GGA-PBE run on Ga5AlN6 in P31m, +2% uniaxial strain along [11-20] finished: reciprocal of the direction-averaged inverse hole effective mass = 0.499 m_0, elastic strain energy = 3.973 meV per atom, uniaxial stress (tension positive) = 5.615 GPa
LAK run on Al₄As₃Sb in Pmm2, #25 (remark: doubtful) finished: reciprocal of the direction-averaged inverse hole effective mass = 0.377 m_0
GGA-PBE run on Al5B2P7 in Imm2, +1.5% biaxial strain in the (001) plane finished: reciprocal of the direction-averaged inverse hole effective mass = 0.318 m_0
optB88-vdW run on tetragonal perovskite lead(II) titanate, -1.6% uniaxial strain along [110] finished: reciprocal of the direction-averaged inverse hole effective mass = 0.481 m_0
PBEsol+D3(BJ) run on GaB₃N₂P₂ in Pmm2, #25 finished: reciprocal of the direction-averaged inverse hole effective mass = 0.351 m_0
r2SCAN+rVV10 run on GeTi3O8 in Immm finished: reciprocal of the direction-averaged inverse hole effective mass = 1.934 m_0
GGA-PBE run on Zn₂NBr in Pnma, #62, +2.4% biaxial strain in the (100) plane (remark: doubtful) finished: reciprocal of the direction-averaged inverse hole effective mass = 0.799 m_0
r²SCAN run on CsCl-type CsBr in Pm-3m, at 2 GPa (remark: doubtful) finished: reciprocal of the direction-averaged inverse hole effective mass = 1.046 m_0
PBE+D3 run on Al₃P₂As in P3m1, #156, +2.25% shear strain between [11-20] and [1-100] finished: reciprocal of the direction-averaged inverse hole effective mass = 0.335 m_0
RPBE+D3 run on ZnSnBr6, sheet, +4% biaxial strain in its plane (remark: doubtful: the differences between the cells may be largely numerical noise or rounding) finished: reciprocal of the direction-averaged inverse hole effective mass = 3.394 m_0
non-SCC DFTB+LJ (tight binding) run on h-BN in P63/mmc, +1.5% uniaxial strain along [0001], other dimensions held (remark: doubtful) finished: reciprocal of the direction-averaged inverse hole effective mass = 0.956 m_0
GGA-PBE run on BaSi₆N₈ in Imm2, #44, +1% biaxial strain in the (100) plane, other dimensions held finished: reciprocal of the direction-averaged inverse hole effective mass = 1.670 m_0, elastic strain energy = 2.873 meV per atom, average in-plane stress (tensile positive) = 3.898 GPa